| Compound | Symmetry | System | Theory | Ionization energy [eV] | experiment |
|---|---|---|---|---|---|
| orthorhombic Pd2S3 | Pmmn, #59 | 2D sheet, 2-layer-thick film | r²SCAN | 5.13 | - |
| monoclinic PdGeSe4 | P2/m, #10 | 2D sheet, 1-layer-thick film | HSE06+D3(BJ) | 6.11 | - |
| orthorhombic K2NaI3(100) | Immm, #71 | 7.2 Å thick film | HSE06 | 5.87 | - |
| trigonal ScAl5N6(10-10) | P31m, #157 | 9.6 Å thick film | HLE16 | 6.93 | - |
| orthorhombic Hg2ZnO3(100) | Cmc21, #36 | 15.8 Å thick film | EV93 | 4.45 | - |
| trigonal Sc2S3 | P-3m1, #164 | 2D sheet, 2-layer-thick film | rMS-RPBEl | 6.98 | - |
| gamma′-GaSe | - | 2D sheet, 1-layer-thick film | HSE12s | 6.38 | GaSe (phase not stated): ionisation energy 5.4 eV |
| Sr4O3F2 | C2/m | (010) surface, 5.4 Å film | HSEsol | 3.94 | - |